Computed values

## single Cl-for-O substitution in a low-density model of amorphous InGaZnO<sub>4</sub> at 4.75 g/cm³, charge -1, as a chloride ion, with two electrons trapped near it, with Cl bonded to Zn at 2.43 Å, In at 2.64 Å, Zn at 2.70 Å
r2SCAN results
remark: a learned potential made the glass; in a larger cell the conduction band may take its electrons
harmonic wavenumber of the highest localised defect vibration (host immobilised): 233 cm^-1
AIM charge q(Cl) of that atom: -0.69 e

## CoSi2 (Fm-3m), free-standing 1.84 nm thick (111) film, 18 atomic layers, both faces Si-terminated and cut 0.77 Å above the next Co layer, with 8.2 O atoms/nm² adsorbed in an ordered layer on the top face
r2SCAN results
remark: this method missed its lab check on elements' work functions
average work function of the top and bottom surfaces: 6.18 eV

## amorphous SiO<sub>2</sub> with 4.1 OH/nm², reaction O-[C4H12NSi]* + Zr(NMe2)4 → O-Zr(NMe2)3* + [C4H12NSi]NMe2 (Zr(NMe2)4 = tetrakis(dimethylamido)zirconium) at a full inhibitor layer of bis(dimethylamino)dimethylsilane (bound by SiMe2(NMe2)2 + H* → SiC4H12N* + C2H7N; 2.1 per nm²), less one molecule per cell,, 10 Pa gas pressure, 1.45 nm² cell
transition-state theory on r2SCAN+rVV10 results
remark: not checked against measurements; one patch of a glass that a learned potential made; the reference layer relaxed to a lower form; the slab has a lower form; with estimated vibrations
lg(A/s⁻¹) for the forward reaction of the adsorbed reactant, T = 250 °C: 9.9
lg(k/s⁻¹) for the reaction starting from the adsorbed state, 250 °C: -2.9

## diamond cubic Si (Fd-3m), Ta on Si's site, charge -1, 2 unpaired electrons, no free-carrier scattering, 1e20 defects/cm³
HSE06 (partly with r2SCAN force constants) + T-matrix and Boltzmann transport results
remark: the same calculation in r2SCAN missed its lab check on dopants that give free carriers; leaves out scattering by the defect's spin or reorientation; from a small supercell, whose images affect the defect strongly
phonon thermal conductivity at 200 K: 71.7 W/mK
phonon thermal conductivity at 400 K: 45.8 W/mK
phonon thermal conductivity at 600 K: 34.6 W/mK

## bare monoclinic HfO2(-111), Br atom (bonded to Hf of the surface) of reacted HBr (split into Br (on Hf) and H (on O)), coverage 0.76 per nm²
HSE06 ΔSCF on r2SCAN+rVV10 geometries results
remark: its lab check passed, but had no case like this; other products may be lower
Br 3d5/2 binding energy (referenced to the vacuum level of the adsorbate-free surface, calibrated to one measured line): 73.71 eV

## β-trisilicon tetranitride, Ag replacing Si, lowest-energy configuration for each charge state
DD-r2SCAN results
remark: the supercell may bias an open shell's anisotropy; not checked against measurements
dE_f/dε_∥ ((001) biaxial strain, tension positive, charge state -2, E<sub>F</sub> = E<sub>VBM</sub>): -331 meV/%
minimum ∂E<sub>form</sub>/∂ε over orientations, uniaxial tension along [100] with lateral relaxation, charge state -2, Fermi level at E<sub>v</sub>: -160 meV/%
maximum strain derivative of the defect formation energy over orientations, uniaxial tension along [100], charge state -2, Fermi level at the VBM: -11 meV/%

## bare Cu(111), reaction Mo(MeCp)(CO)2(NO) → Mo(MeCp)(CO)2* + NO* (Mo(MeCp)(CO)2(NO) = dicarbonyl(methylcyclopentadienyl)(nitrosyl)molybdenum), 0.88 nm² cell, gas at 10 Pa
transition-state theory on r2SCAN+rVV10 results
remark: this method missed its lab check on sticking probabilities; a structure isn't fully relaxed
lg(A/s⁻¹) for the forward reaction of the adsorbed reactant, T = 250 °C: 12.5
lg(k/s⁻¹) for the reaction starting from the adsorbed state, 250 °C: 8.0

## ScF3(100) at its fivefold site, reaction Sc* + 3 F* + Al(CH3)3(g) → Sc vacancy + ScF2(CH3)(g) + AlF(CH3)2(g) at a top Sc atom (originally bonded to 5 F), 1.62 nm² cell
HSE06-D3(BJ)//r2SCAN+rVV10 results
remark: r2SCAN+rVV10 missed its lab check on which materials etch; the vacancy's form may be peculiar to r2SCAN+rVV10
overall reaction energy, normalized per atom removed: 6.32 eV

## interstitial Ru in amorphous Ti<sub>37</sub>Al<sub>27</sub>C<sub>36</sub>, relaxed from the largest voids, site-averaged
r2SCAN results
remark: this method missed its lab check; a learned potential made the glass; the glass settled further at some sites; single hops understate the barrier to diffusion
migration barrier of the lowest-energy single hop, relative to its starting site: 1.00 eV
solution energy at the easiest hop's saddle against bulk Ru: 0.00 eV

## C<sub>2</sub>H<sub>5</sub> adlayer on the Ru(0001) surface, cell cross-section 1.02 nm^2
optB88-vdW//rev-vdW-DF2 results
remark: at best metastable in rev-vdW-DF2; a forced packing, past saturation
mean formation energy per adsorbate at 9.8 per nm², against CH<sub>4</sub>(g) and H<sub>2</sub>(g): 1.89 eV
mean formation energy per adsorbate at 10.8 per nm², against CH<sub>4</sub>(g) and H<sub>2</sub>(g): 2.33 eV

## CHCHC(C)O* dissociation to CCHC(C)O* + H* at the (321) surface of molybdenum
r2SCAN+rVV10//rev-vdW-DF2 results
remark: not checked against measurements
reaction energy at infinite separation of the adsorbed species: -0.41 eV

## H<sub>2</sub>O on an isolated monolayer of WSe<sub>2</sub>, coverage 0.66 × 10¹⁴ cm⁻², molecular state
rev-vdW-DF2//r2SCAN+rVV10 results
remark: not checked against measurements
E<sub>ads</sub> (negative for stable adsorption): -0.12 eV

## reaction 27/2 NiSi(s) + NiCp(NO)(g) → 29/4 Ni2Si(s) + 1/4 Si3N4(s) + 1/2 SiO2(s) + 5 SiC(s) + 5/2 H2(g)
rev-vdW-DF2 results
remark: this method missed its lab check, putting depositions too far uphill
ZPE-uncorrected reaction energy (electronic energies only): -8.32 eV
reaction Gibbs energy at 200 °C with all gaseous species at partial pressures of 1 bar: -9.11 eV
reaction Gibbs energy at 300 °C with all gaseous species at partial pressures of 1 bar: -9.18 eV
reaction Gibbs energy at 400 °C with all gaseous species at partial pressures of 1 bar: -9.25 eV

## borophosphosilicate glass (BPSG) with 3 B and 2 P atoms per 14 Si atoms (Si<sub>28</sub>B<sub>6</sub>P<sub>4</sub>O<sub>75</sub> cell), reaction Si-O + H2 → Si-H + H-O of one molecule with one Si-O bond, one typical site, d(Si–O) = 1.62 Å, ∠Si–O–Si = 143°, attacked Si coordination 4 O, leaving O coordination 2 Si, molecule not yet present
r2SCAN+rVV10 results
remark: the glass is a bond-switching model
q<sub>Bader</sub>(attacked Si): 3.27 e
atoms-in-molecules (AIM) net charge of the leaving oxygen: -1.63 e

## monoclinic ZrO2 (P21/c), Pd on Zr's site, charge 0, atom: O with 1 Pd at 1.96 Å and 2 Zr at 2.09 to 2.12 Å, 2.0 Å from the defect
PBEsol ΔSCF on r2SCAN geometries results
remark: such values missed their lab check
O 1s core-level shift relative to the same site in the perfect crystal: 0.48 eV
O 1s core-level shift with respect to the site-averaged pristine bulk value: 0.25 eV

## interstitial chlorine just below the rhodium (100) surface, Cl areal density 1.7 nm⁻², energetically preferred site between 2.15 and 4.3 Å deep
rev-vdW-DF2 results
remark: a host atom moved far off its site
maximum atomic displacement d<sub>max</sub> in the host: 1.44 Å
energy penalty for host lattice deformation: 3.59 eV

## a-In–Ga–Zn–O with cation ratio In:Ga:Zn = 4:2:3, O atom (bonded to 2 In and 1 Ga at 1.88 to 2.17 Å), pristine, quenched model 4
LAK on r2SCAN geometries results
remark: such values missed their lab check; a learned potential made the glass
¹⁷O quadrupolar coupling constant C_Q: 3.69 MHz

## rutile (titanium(IV) oxide), complex of H at an interstitial site and H at an interstitial site, charge +2, atom: Ti with 6 O at 1.83 to 2.15 Å, 2.4 Å from the defect
PBEsol ΔSCF on r2SCAN geometries results
remark: such values missed their lab check, which had only other elements
Ti 2p core-level shift relative to the perfect crystal: -0.11 eV

## the reaction SiCl3I* → SiCl3* + I* on Si-terminated PtSi(011) (axes b < a < c)
RPBE//rev-vdW-DF2 results
remark: the reactant is unbound in this method, so this means little
E<sub>a</sub> from the adsorbed reactant: 0.48 eV

## Si-terminated NbSi<sub>2</sub>(10-12) surface with one Si atom at 4.1 Å depth replaced by Pt
r2SCAN+rVV10 on rescaled rev-vdW-DF2 geometries results
remark: the same calculation in rev-vdW-DF2 missed its lab check on pure metals
Pt_Si defect formation energy with chemical potentials from solid Pt and solid Si: 1.21 eV

## gas-phase dissociative electron attachment e⁻ + GaMe2(SH) → GaMe(SH)⁻ + CH3
CCSD(T)//ωB97X-D3(BJ) results
remark: not checked against measurements
thermochemical onset at 0 K: 1.50 eV

## platinum (Fm-3m), free-standing (110) slab, 1.8 nm thick,, 13-atomic-layer film with current flowing along [1-10] at 300 K
r2SCAN on rescaled PBEsol geometries results
remark: not checked against measurements
width-normalised Sharvin conductance G<sub>Sh</sub>/W: 42.1 G₀/nm
ballistic conductance per unit cross-sectional area: 1.80 ×10¹⁵ S/m²
bulk-normalized ballistic conductance per area: 0.885
conductivity normalised by its bulk value at the same constant τ: 0.765

## an isolated pair of neutral Mn and Fe atoms, lowest electronic state found, spin-unrestricted
scalar-relativistic LDA results
remark: unlike r2SCAN's
net number of unpaired spins at a separation of 1.2 Å: 1
net number of unpaired spins at a separation of 1.3 Å: 1
net number of unpaired spins at a separation of 1.4 Å: 1
net number of unpaired spins at a separation of 1.8 Å: 5
net number of unpaired spins at a separation of 2 Å: 3

## layered hexagonal GaN doped with 16.7 cat% Lu, held flat, 0% biaxial strain relative to the wurtzite phase's (0001) plane, one Ga<sub>40</sub>Lu<sub>8</sub>N<sub>48</sub> SQS cell
LDA results
remark: not checked against measurements
lattice parameter a: 3.238 Å
cell length c: 4.987 Å